Calculated properties

| Formula | Symmetry | Case | Method | Surface energy [J/m²] |
|---|---|---|---|---|
| (116) chalcopyrite SnZnP2 surface | - | - | r2SCAN+rVV10 | 1.05 |
| calcium tantalum molybdenum oxide (Ca2TaMoO6) | P21/c | (112) facet | r2SCAN+U | 1.54 |